| Crystal | Space group | System | Method | Result |
|---|---|---|---|---|
| Rb3AuBr2 | I4/mmm, no. 139 | - | MS1 | average electron effective mass 0.56 m_e |
| silver metaborate (AgBO2) | C2/c, no. 15 | - | r2SCAN+rVV10 | ΔEf -1.6 eV atom⁻¹ |
| InAl3P3Sb | Amm2 | on the lattice of GaAl3P3Sb | DFT (PBEsol) | minimum optical phonon frequency ω_min at the Γ point (imaginary modes negative) -34.95 1/cm |
| LaMnFeSi2 | I-4m2, no. 119 | - | PBEsol+SOC | net spin moment 0.6 μB/atom |
| Sc4Ta4Sn3Ge | I4mm | - | WC | N(E) within ~0.4 eV of EF 0.751 states/eV per atom |
| BaZn2AlSn | I4mm, no. 107 | - | HSE06 hybrid DFT | ΔEf -0.4 eV atom⁻¹ |
| ordered GeS0.2Se0.2Te0.6 | Cm, no. 8 | (001)-plane biaxial strain: +1% | r2SCAN+SOC | calculated smallest direct gap 0.875 eV |
| Zr2WIn | P4/mmm, no. 123 | - | DFT (PBEsol) | electron-phonon resistivity at 300 K 32 μΩ cm |